Computed values

We ran r2SCAN meta-GGA on Ir-193 Moessbauer spectrometry of cubic Zr2IrCu (space group Fm-3m) and found that its chemical isomer shift of Ir relative to iridium metal is 2.11 mm/s and its Ir Mössbauer ΔE_Q is 0.00 mm/s.
We ran r2SCAN meta-GGA on orthorhombic La2Ir5B4 (space group Fmmm) and found that its nearest-neighbour Ir–B distance is 2.14 Å and its nearest-neighbour La–B distance is 3.07 Å.
We ran r²SCAN with spin–orbit coupling on tetragonal Ta4Nb3Fe (space group P4/mmm) and found that its m_L(Fe) with spins along the c direction is 0.063 μB and its Fe orbital magnetic moment (spin quantization axis along a) is 0.062 μB.
We ran r²SCAN+U on monoclinic NaV2O4 (space group C2/c) and found that its formation enthalpy is -2.40 eV/atom.
We ran r2SCAN meta-GGA on trigonal Y3Rh9B2As (space group P-3m1) and found that its EFG tensor eigenvalue V_zz for B is 0.00 ×10²¹ V/m², its EFG tensor eigenvalue V_zz for As is -0.60 ×10²¹ V/m², its EFG asymmetry (As) is 0.00, its abs(C_Q) for As is 4.52 MHz and its highest nuclear quadrupole resonance frequency of arsenic is 2.26 MHz.
When orthorhombic NbMoB2 (space group Pmc21) is calculated with r2SCAN meta-GGA, the Fermi-level DOS projected onto Nb 4d orbitals (per eV per Nb atom) is 0.65, the Fermi-level DOS projected onto Mo 4d orbitals (per eV per Mo atom) is 0.81 and the Fermi-level DOS projected onto B 2p orbitals (per eV per B atom) is 0.11.
When cubic Li4SrCu3F12 (space group Im-3) is calculated with r²SCAN+U, the average Li Bader charge is 0.91 e, the average Sr Bader charge is 1.73 e, the average Cu Bader charge is 1.40 e and the average F Bader charge is -0.80 e.
We ran r²SCAN+U on monoclinic NiCrO4·H2O (space group C2/c) and found that its electron effective mass m_e* at 2° to [101] is 3.4 m0, its electron effective mass along b is 3.7 m0 and its electron effective mass m_e* at 9° to [10−1] is 4.9 m0.
When tetragonal Rh2RuO6 (space group P42/mnm) is calculated with r2SCAN meta-GGA, the normalized volume derivative of the magnetic moment, (V/M)(dM/dV) is 11.5 and the bulk modulus −V(∂P/∂V) is 263 GPa.
When rhombohedral Hf3N4 (space group R-3m) is calculated with r2SCAN meta-GGA, the atomization energy per atom with SOC is 7.11 eV/atom.
We ran r2SCAN meta-GGA on orthorhombic BaSnSi2O6 (space group Cmcm) and found that its electron effective mass is 0.82 m0.
We ran r²SCAN+rVV10 on C12H9AuCl3N3 (space group P-1) and found that its calculated direct gap E_g,dir with spin-orbit coupling included is 1.67 eV.
When tetragonal YScPt6 (space group P4/mmm) is calculated with r2SCAN meta-GGA, the mean interband ε″ (800–2500 nm) is 20.
We ran r2SCAN meta-GGA on WCrFeAl (space group F-43m) and found that its optical dielectric constant (real part, 633 nm) is 15 and its Im(ε) at 633 nm is 30.
We ran r2SCAN meta-GGA on La8ZnGa2 (space group C2/m) and found that its optical dielectric constant (real part, 633 nm) is -10 and its Im(ε) at 633 nm is 25.
When MnPd2Au6 (space group C2/m) is calculated with r2SCAN meta-GGA, the Fermi-level DOS projected onto Mn 3d orbitals (per eV per Mn atom) is 0.17, the Fermi-level DOS projected onto Pd 4d orbitals (per eV per Pd atom) is 0.25 and the Fermi-level DOS projected onto Au 5d orbitals (per eV per Au atom) is 0.075.